DFT results

the gas-phase protolysis In(NH2)2Cl + NH3 → In(NH2)3 + HCl
functional: collision-limit rate theory on PBE0-D3(BJ)//ωB97X-D3(BJ)
remark: the same calculation in ωB97M-V missed its lab check on rates; no saddle was found, and the real rate may be far lower
log10 of an upper bound on the rate constant in cm³ molecule⁻¹ s⁻¹ (100 °C, high-pressure limit): -26.0
log10 of an upper bound on the rate constant in cm³ molecule⁻¹ s⁻¹ (200 °C, high-pressure limit): -22.5
log10 of an upper bound on the rate constant in cm³ molecule⁻¹ s⁻¹ (300 °C, high-pressure limit): -20.1
log10 of an upper bound on the rate constant in cm³ molecule⁻¹ s⁻¹ (400 °C, high-pressure limit): -18.5